We ran SG4 on a neutral O interstitial in Zr2Co2Al (space group P4/mbm) (30-atom cell) and found that its density of states within about 0.4 eV of the Fermi energy is 0.844 states/eV per atom. We ran r2SCAN on a neutral tellurium-site vacancy in orthorhombic La4As2TeS (space group Imma) (32 atoms per supercell) and found that its density of states within about 0.4 eV of the Fermi energy is 0.478 states/eV per atom. When a neutral V vacancy in Hf2Ti2VN5 (space group R-3m) (40-atom cell) is calculated with r2SCAN-L, the density of states within about 0.4 eV of the Fermi energy is 0.441 states/eV per atom. When NaCl-type ScS is calculated with OFR2, the density of states within about 0.4 eV of the Fermi energy is 0.539 states/eV per atom. When Pd substituting for Zr in ZrNi2Si2 (space group I4/mmm) (1 in 5) is calculated with HSE06, the density of states within about 0.4 eV of the Fermi energy is 0.377 states/eV per atom. We ran HSE06 on tetragonal Zn4Ca2GeSi3 (space group P-4m2) and found that its density of states within about 0.4 eV of the Fermi energy is 0.149 states/eV per atom. When TaW3Co6 (space group P1) is calculated with r2SCAN, the density of states within about 0.4 eV of the Fermi energy is 0.799 states/eV per atom and the ΔE_mix vs. Fdd2 Ta2Co3 and Fdd2 W2Co3 is -1.256 meV per atom. We ran rMS-RPBEl on hexagonal SnZr6Mg (space group P-6m2) and found that its density of states within about 0.4 eV of the Fermi energy is 0.901 states/eV per atom.